DFT results

Calculations on a single Ga adatom on Au(111) with r2SCAN+rVV10 yield a shortest distance to an Au atom at the transition state of the lowest-barrier hop of 2.53 Å, a hTS of the easiest hop (zero at the clean surface's outermost atom) of 1.97 Å, an atoms-in-molecules (AIM) charge at the saddle point of the minimum-barrier hop of 0.54 e and an adatom local spin magnetic moment, magnitude, by Hirshfeld analysis at the saddle of the minimum-barrier hop of 0.00 Bohr magnetons.